DFT results

When BaCdOS (P63mc) is calculated with TASK, the calculated E<sub>g</sub>^dir − E<sub>g</sub> (TASK) is 0.04 eV. When Ba<sub>3</sub>HfO<sub>9</sub>Ti<sub>2</sub> (P-3m1, trigonal) is calculated with TASK, the calculated E<sub>g</sub>^dir − E<sub>g</sub> (TASK) is 0.14 eV. We ran TASK on IInS (R3m, rhombohedral) and found that its calculated E<sub>g</sub>^dir − E<sub>g</sub> (TASK) is 0.41 eV. When BHO<sub>2</sub> (P1, triclinic) is calculated with TASK, the calculated E<sub>g</sub>^dir − E<sub>g</sub> (TASK) is 0.28 eV. When Ag2MgSnO4 (C2/m) is calculated with TASK, the calculated E<sub>g</sub>^dir − E<sub>g</sub> (TASK) is 0.32 eV. When Al<sub>20</sub>Li<sub>4</sub>O<sub>31</sub> (P1, triclinic) is calculated with TASK, the calculated E<sub>g</sub>^dir − E<sub>g</sub> (TASK) is 0.02 eV. We ran TASK on GaIrSe3 (C2/m) and found that its calculated E<sub>g</sub>^dir − E<sub>g</sub> (TASK) is 0.12 eV. We ran TASK on La2YWO3N3 (P21) and found that its calculated E<sub>g</sub>^dir − E<sub>g</sub> (TASK) is 0.12 eV. When Ag<sub>3</sub>AsIn<sub>4</sub>S<sub>6</sub> (R3, rhombohedral) is calculated with TASK, the calculated E<sub>g</sub>^dir − E<sub>g</sub> (TASK) is 0.00 eV. When AgZnGaS3 (Cm) is calculated with TASK, the calculated E<sub>g</sub>^dir − E<sub>g</sub> (TASK) is 0.06 eV. When ordered Ga<sub>0.5</sub>Al<sub>0.5</sub>Ge<sub>0.5</sub>Si<sub>0.5</sub>As (P3m1, trigonal) is calculated with TASK, the calculated E<sub>g</sub>^dir − E<sub>g</sub> (TASK) is 0.29 eV. We ran TASK on S<sub>4</sub>Sc<sub>2</sub>Zn thiospinel and found that its calculated E<sub>g</sub>^dir − E<sub>g</sub> (TASK) is 0.00 eV. When O<sub>2</sub>Sn (Pbcn, orthorhombic) is calculated with TASK, the calculated E<sub>g</sub>^dir − E<sub>g</sub> (TASK) is 0.00 eV. We ran TASK on ordered Cd<sub>0.4</sub>Zn<sub>0.6</sub>In<sub>0.2</sub>Ga<sub>0.8</sub>AsS (Pmm2, orthorhombic) and found that its calculated E<sub>g</sub>^dir − E<sub>g</sub> (TASK) is 0.00 eV. We ran TASK on K<sub>2</sub>O<sub>3</sub>Sn<sub>2</sub> (I2<sub>1</sub>3, cubic) and found that its calculated E<sub>g</sub>^dir − E<sub>g</sub> (TASK) is 0.04 eV. We ran TASK on willemite-II N<sub>4</sub>Si<sub>3</sub> (I-43d, cubic) and found that its calculated E<sub>g</sub>^dir − E<sub>g</sub> (TASK) is 0.21 eV.